Calculated properties

Crystal	System	Functional	Remark	Surface segregation energy, substitutional solute in bulk Cu to the TiN fracture surface, negative if bound [eV]
interfacial F in the Cu(111)/Ti-TiN(111) coincidence interface (Ti-terminated TiN)	A = 0.66 nm² per solute, coincidence lattice of 4:3 surface meshes, azimuthal rotation 30°, TiN strained by -2.4% and -2.4%	r2SCAN meta-GGA	not checked against measurements; an idealized interface, with no sites tried inside the TiN; the conductor would break within itself first	-4.74